Computed values

crystal; space group; system; functional; remark; ΔEf relative to the most stable Pd site (Co-rich limit set by E_f = 0 for a native defect) [eV]; ΔEf relative to the most stable Pd site (Si-rich limit set by E_f = 0 for a native defect) [eV]; defect formation energy relative to the lowest-energy Pd site, with chemical potentials halfway between their extremes [eV]
CoSi2; Fm-3m; added Pd atom, having taken the site of one Co, which it pushed off; PBEsol; not checked against measurements; 0.11; 0.97; 0.54